Task: estimate the dielectric-dependent PBE0 result for amorphous Lu2O3 on GaN (remark: a learned potential made the glass).
Answer: computed energy gap of the insulator 5.49 eV

Task: estimate the dielectric-dependent PBE0 result for Al<sub>0.5</sub>Ge<sub>0.5</sub>O<sub>1.5</sub>N<sub>0.17</sub> on GaN (remark: a learned potential made the glass).
Answer: computed energy gap of the insulator 6.01 eV

Q: What does dielectric-dependent PBE0 give for amorphous Al0.6Si0.4N1.13 on GaN (remark: a learned potential made the glass)?
A: The computed energy gap of the insulator is 4.25 eV.

Q: What does dielectric-dependent PBE0 give for Al<sub>0.7</sub>Ga<sub>0.3</sub>O<sub>1.5</sub> on GaN (remark: a learned potential made the glass)?
A: The computed energy gap of the insulator is 6.21 eV.

Q: What does dielectric-dependent PBE0 give for Mg<sub>0.8</sub>Nd<sub>0.2</sub>O<sub>1.1</sub> on 4H-SiC (remark: a learned potential made the glass; 4f levels left out)?
A: The computed energy gap of the insulator is 5.48 eV.

Task: estimate the dielectric-dependent PBE0 result for amorphous Si0.7Ta0.3O1.84N0.2 on 4H-SiC (remark: a learned potential made the glass).
Answer: computed energy gap of the insulator 6.57 eV

Task: estimate the dielectric-dependent PBE0 result for amorphous BScO3 on 4H-SiC (remark: a learned potential made the glass).
Answer: computed energy gap of the insulator 7.49 eV

Task: estimate the dielectric-dependent PBE0 result for Ta<sub>0.7</sub>Hf<sub>0.3</sub>O<sub>2.35</sub> on 4H-SiC (remark: a learned potential made the glass).
Answer: computed energy gap of the insulator 5.75 eV

Q: What does dielectric-dependent PBE0 give for Zn<sub>0.9</sub>Hf<sub>0.1</sub>O<sub>1.1</sub> on GaN (remark: a learned potential made the glass)?
A: The computed energy gap of the insulator is 3.38 eV.

Q: What does dielectric-dependent PBE0 give for amorphous Ta0.6Hf0.4O2.3 on GaN (remark: a learned potential made the glass)?
A: The computed energy gap of the insulator is 5.63 eV.

Task: estimate the dielectric-dependent PBE0 result for Nb<sub>0.9</sub>Si<sub>0.1</sub>O<sub>2.45</sub> on GaN (remark: a learned potential made the glass).
Answer: computed energy gap of the insulator 5.22 eV

Task: estimate the dielectric-dependent PBE0 result for amorphous Zr0.9Be0.1O1.9 on 4H-SiC (remark: a learned potential made the glass).
Answer: computed energy gap of the insulator 5.61 eV

Q: What does dielectric-dependent PBE0 give for Al<sub>0.9</sub>Y<sub>0.1</sub>O<sub>1.5</sub> on GaN (remark: a learned potential made the glass)?
A: The computed energy gap of the insulator is 7.05 eV.

Task: estimate the dielectric-dependent PBE0 result for Hf<sub>0.6</sub>Y<sub>0.4</sub>O<sub>1.8</sub> on GaN (remark: a learned potential made the glass).
Answer: computed energy gap of the insulator 6.22 eV

Q: What does dielectric-dependent PBE0 give for Hf<sub>0.7</sub>Sc<sub>0.3</sub>O<sub>1.85</sub> on GaN (remark: a learned potential made the glass)?
A: The computed energy gap of the insulator is 6.21 eV.

Q: What does dielectric-dependent PBE0 give for Mg<sub>0.7</sub>Al<sub>0.3</sub>O<sub>1.15</sub> on 4H-SiC (remark: a learned potential made the glass)?
A: The computed energy gap of the insulator is 6.15 eV.